Simulation summary

| Compound | Case | Functional | Remark | Zero-point correction to the activation barrier (from the adsorbed state) [eV] | Zero-point correction to the transition-state energy (relative to the separated reactants) [eV] | Zero-point correction to the adsorption energy before reaction [eV] |
|---|---|---|---|---|---|---|
| amorphous HfO<sub>2</sub> with 6.7×10¹⁴ F atoms/cm² | ligand transfer F* + In(CH3)3 → CH3* + InF(CH3)2, which hands CH3 to a top Hf atom (originally bonded to 5 F and 1 O), in-plane supercell area: 1.19 nm2 | r2SCAN+rVV10 | one patch of a glass that a learned potential made; the surface is metastable, as it has a lower form | -0.03 | 0.00 | 0.03 |